DFT results

Q: What does r2SCAN + Boltzmann transport with electron-phonon scattering give for hcp Ru?
A: The electron-phonon resistivity at 295 K along [100] is 7.01 μΩ·cm, the phonon-limited electrical resistivity along c at 295 K is 5.39 μΩ·cm, the phonon-limited electrical resistivity at 295 K from the direction-averaged conductivity is 6.37 μΩ·cm and the λ_mfp at 295 K, from ρλ/ρe-ph is 7.24 nm.

Q: What does RPBE + Boltzmann transport give for In₂LiRh (Fm-3m, cubic) (remark: the same calculation in r2SCAN missed its lab check)?
A: The resistivity due to electron-phonon scattering at 295 K is 10.5 μΩ·cm, the resistivity due to electron-phonon scattering at 373 K is 13.4 μΩ·cm and the resistivity due to electron-phonon scattering at 673 K is 24.5 μΩ·cm.

Q: What does PBEsol + Boltzmann transport with electron-phonon scattering give for STl (R-3m, rhombohedral) (remark: the same calculation in r2SCAN missed its lab check; without dispersion, so weakly bound layers or chains may lie too far apart; it has a gap, or nearly one, in some functional, so may be no metal)?
A: The electron-phonon resistivity at 295 K along [100] is 118 μΩ·cm, the phonon-limited electrical resistivity along c at 295 K is 42.4 μΩ·cm, the phonon-limited electrical resistivity at 295 K from the direction-averaged conductivity is 74.2 μΩ·cm and the λ_mfp at 295 K, from ρλ/ρe-ph is 8.03 nm.

Q: What does r2SCAN + Boltzmann transport with electron-phonon scattering give for L12 NbZn₃ (Pm-3m, cubic) (remark: this method missed its lab check)?
A: The resistivity due to electron-phonon scattering at 295 K is 11.5 μΩ·cm and the λ_mfp at 295 K, from ρλ/ρe-ph is 13.0 nm.

Task: estimate the r2SCAN + spin-orbit coupling + Boltzmann transport result for Heusler Ag₂InLi (Fm-3m, cubic) (remark: the same calculation in r2SCAN missed its lab check).
Answer: resistivity due to electron-phonon scattering at 295 K 7.51 μΩ·cm, resistivity due to electron-phonon scattering at 373 K 9.58 μΩ·cm and resistivity due to electron-phonon scattering at 673 K 17.5 μΩ·cm

Task: estimate the PBEsol + Boltzmann transport with electron-phonon scattering result for IrTe2 (P-3m1) (remark: the same calculation in r2SCAN missed its lab check; without dispersion, so weakly bound layers or chains may lie too far apart).
Answer: electron-phonon resistivity at 295 K along [100] 28.6 μΩ·cm, phonon-limited electrical resistivity along c at 295 K 55.6 μΩ·cm, phonon-limited electrical resistivity at 295 K from the direction-averaged conductivity 34.2 μΩ·cm and λ_mfp at 295 K, from ρλ/ρe-ph 3.69 nm

Task: estimate the PBEsol + Boltzmann transport result for CsCl-type LiAg (Pm-3m) (remark: the same calculation in r2SCAN missed its lab check).
Answer: resistivity due to electron-phonon scattering at 295 K 7.14 μΩ·cm, resistivity due to electron-phonon scattering at 373 K 9.18 μΩ·cm and resistivity due to electron-phonon scattering at 673 K 16.7 μΩ·cm

Task: estimate the r2SCAN + Boltzmann transport with electron-phonon scattering result for HfRuSb (F-43m, cubic) (remark: this method missed its lab check).
Answer: resistivity due to electron-phonon scattering at 295 K 55.6 μΩ·cm and λ_mfp at 295 K, from ρλ/ρe-ph 1.89 nm

Task: estimate the PBEsol + Boltzmann transport result for Ge₂Ni₃Sr (P6₃/mmc, hexagonal) (remark: the same calculation in r2SCAN missed its lab check).
Answer: electron-phonon resistivity at 295 K along [100] 9.62 μΩ·cm, phonon-limited electrical resistivity along c at 295 K 180 μΩ·cm and orientationally averaged phonon-limited resistivity at 295 K 14.1 μΩ·cm

Q: What does RPBE + Boltzmann transport give for CsCl-type MgRh (Pm-3m) (remark: the same calculation in r2SCAN missed its lab check)?
A: The resistivity due to electron-phonon scattering at 295 K is 5.00 μΩ·cm, the resistivity due to electron-phonon scattering at 373 K is 6.48 μΩ·cm and the resistivity due to electron-phonon scattering at 673 K is 12.3 μΩ·cm.

Task: estimate the PBEsol + Boltzmann transport result for B₂CoMo₂ (Immm, orthorhombic) (remark: the same calculation in r2SCAN missed its lab check).
Answer: electron-phonon resistivity at 295 K along [100] 19.0 μΩ·cm, electron-phonon resistivity at 295 K along [010] 15.0 μΩ·cm, phonon-limited electrical resistivity along c at 295 K 24.6 μΩ·cm and orientationally averaged phonon-limited resistivity at 295 K 18.8 μΩ·cm

Q: What does PBEsol + Boltzmann transport give for Ni2ZnGe (Fm-3m) (remark: the same calculation in r2SCAN missed its lab check; the mean free path is too short for Boltzmann transport to be reliable)?
A: The resistivity due to electron-phonon scattering at 295 K is 16.5 μΩ·cm, the resistivity due to electron-phonon scattering at 373 K is 21.1 μΩ·cm and the resistivity due to electron-phonon scattering at 673 K is 38.2 μΩ·cm.